DFT results

| compound | symmetry | case | method | remark | result |
|---|---|---|---|---|---|
| polar Pca2₁ phase of Hf₀.₅Zr₀.₅O₂ with 6.25 cat.% Lu and compensating vacancies on 1.56% of O sites | - | (111) film, εxx = εyy = -2%, single SQS cell (Hf₁₅Zr₁₅Lu₂O₆₃) | DFT-LDA | not checked against measurements | mean strain-clamped static permittivity, electronic plus ionic 21.9; out-of-plane static dielectric constant at fixed strain 22.3; ε∞ (mean) 5.27; ε11^S (static, a = long axis) 18.9; εb at fixed strain (static) 23.0; εc at fixed strain (static, polar axis) 23.7 |
| transition state in the aqueous oxidation of the Si-Ge bond of SiH(GeH3)(SiH3)-GeH3 (a cluster model of SiGe) by peracetic acid | - | 3 further explicit waters, etchant at 1 mol/L, one-step oxidation; at this point: Si-O forms, Ge-O forms, Si-Ge breaks, O-O breaks and H transfer | ωB97M-V/SMD//B3LYP-D4 | - | Si–Ge(leaving group) Wiberg bond index 0.76; charge of the central Si in Knizia's intrinsic atomic orbital scheme 0.45 e; charge of the departing Ge atom in the intrinsic atomic orbital basis 0.20 e; bond order (Wiberg) of the nascent Si–O bond 0.43 |
| α-quartz SiO₂ | P3₂21 | H interstitial, atoms exchanged with reservoirs of the pure elements | rev-vdW-DF2 with HSE06 band edges | not checked against measurements | E_form (EF at midgap) 0.91 eV; defect charge state q (EF at midgap) 1 e |
| amorphous oxide with a metal composition of In:Ga:Zn = 2:3:1 | - | O atom (bonded to 1 In and 2 Ga at 1.84 to 2.22 Å), pristine, quenched model 2 | LAK on r²SCAN geometries | such values missed their lab check; a learned potential made the glass | oxygen-17 quadrupolar coupling C_Q 5.17 MHz |
| amorphous phase of InGaZnO₄ (270 K/ps quench) | - | O atom (neighbours Ga at 1.93 Å (which has 4 O), Ga at 2.00 Å (6 O), In at 2.23 Å (5 O), In at 2.55 Å (5 O); 2.48 Å from the defect) at an O vacancy (charge 0; the missing O was bonded to 1 In, 1 Ga and 2 Zn; nearest metals Zn at 1.8 Å, Ga at 1.9 Å, In at 2.0 Å, Zn at 2.5 Å and Zn at 3.7 Å) | HSE06 ΔSCF on r²SCAN geometries | not checked against measurements; a learned potential made the glass | O 1s XPS binding energy shift vs. the mean over O atoms in the defect-free film -0.53 eV |
| Co | Fm-3m | freestanding 1.73-nm-thick (100)-oriented thin film, 10-atomic-layer-thick film | RPBE on rescaled PBEsol geometries | - | maximum atomic magnetic moment 1.88 μB; minimum local magnetic moment (negative if antiparallel to the largest) 1.69 μB; Σμ_i over all atoms in the 10-atom cell 17.40 μB |
| S-substituted anatase TiO₂ (1 S on O sites per 8 formula units) | - | stress-free, space group P1, the ideal anatase cell's axes a ≤ b | PBEsol on r²SCAN+rVV10 geometries | not checked against measurements; functionals give different space groups | average Born effective charge of S along the a axis -0.47 e; mean Born effective charge Z*bb of S -3.43 e; average dynamical effective charge of sulfur in the c direction -1.60 e |
| phosphosilicate glass with one P to eight Si (modelled as Si32P4O74) | - | reaction P-O + H2O → P-OH + H-O of one molecule with one P-O bond, at one 1.59 Å bond picked as typical, with the attacked P bonded to 4 O, and the leaving O to 2 P at an angle of 133° to the bond | rev-vdW-DF2 on r²SCAN+rVV10 geometries | barely checked against measurements; the glass is a bond-switching model; probably about 0.2 eV too low, to judge by coupled cluster on molecules; the highest of 2 saddles; the H passes by way of another atom; a higher saddle may lie on the way | ΔE‡ (relative to the separated gas molecule and glass) 1.38 eV; activation barrier ΔE‡ referenced to the molecule's most stable precursor state at the bond 1.86 eV |
| monoclinic HfO₂ | - | Te on the O site, O site with Hf coordination number 4 and average bond distance 2.20 Å, supercell moment 1 μB for charge +3, 0 μB for charge +2, metastable atomic arrangement for charge +2 | r2SCAN meta-GGA | it has rearranged away from the named sites; one charge is never the lowest (negative U); such values missed their lab check | 0 K emission peak width (FWHM) for capture of a CBM electron by the +3 charge state 0.53 eV |
| an adlayer of CN on Mo/Si-terminated tetragonal MoSi2(110) | - | 1.25 nm² cell | RPBE//rev-vdW-DF2 | not checked against measurements; at best metastable in rev-vdW-DF2 | coverage-dependent average formation energy per adsorbate, θ = 8.0 nm⁻², relative to CH₄, NH₃ and H₂ in the gas phase 3.24 eV |
| Mo(110) with 0.9 F/nm² on the terrace | - | etch step *MoOF2 + *F → MoOF3(g) (the Mo is an adatom, and takes F from the terrace), surface unit cell of 1.12 nm² | rev-vdW-DF2//r²SCAN+rVV10 | not checked against measurements; a structure isn't fully relaxed | reaction energy excluding product desorption 0.33 eV; energy of reaction forming the adsorbed product, lowest-energy structure found 0.12 eV |
| gas-phase dissociative electron attachment e⁻ + In(C5Me5)Me2 → In(C5Me5)Me⁻ (rearranged) + CH3 | - | - | PBE0-D3(BJ)//ωB97X-D3(BJ) | not checked against measurements; a structure keeps a stray imaginary mode | thermochemical threshold Eth(0 K) 0.78 eV |
| sixth transition state in the aqueous cleavage of the Si-N bond of Si(NH2)2F-NHSiH3 (a cluster model of silicon nitride) by water (helped by H2SO4) | - | 3 further explicit waters, etchant at 1 mol/L, its parts already together, associative path; at this point: Si-O breaks | B3LYP-D4/C-PCM | - | Si–N_LG distance (LG: leaving group) 1.852 Å; absolute value of the imaginary frequency 116 cm⁻¹ |
| amorphous oxide with a metal composition of In:Ga:Zn = 2:1:1 | - | O atom (bonded to 3 In and 1 Ga; 3.92 Å from the defect) at interstitial H (charge -1; as H on metal; nearest metals Zn at 1.6 Å, Ga at 1.8 Å, In at 3.0 Å, In at 3.2 Å and Zn at 3.3 Å) | HSE06 on r²SCAN geometries | such values missed their lab check; a learned potential made the glass; usually not the lowest form at this charge | oxygen-17 quadrupolar coupling C_Q -1.24 MHz |
| gaseous GeH(NH2) | - | name: amidohydridogermanium | ωB97M-V//ωB97X-D3(BJ) | - | cation relaxation energy (E_relaxed − E_neutral geometry) -0.36 eV |
| splitting of surface-bound C₂H₂ into 2 surface-bound CH fragments on ruthenium(0001) with a pre-existing oxygen coverage of 3.9 atoms per nm² | - | 1.02 nm² surface supercell | harmonic transition-state theory on RPBE//rev-vdW-DF2 | - | lg(k_fwd/s⁻¹) at 200 °C 3.6; lg(k_fwd/s⁻¹) at 300 °C 5.2; lg(k_fwd/s⁻¹) at 400 °C 6.3; log10 of the backward rate constant in site⁻¹ s⁻¹ at 300 °C and unit coverages 5.7 |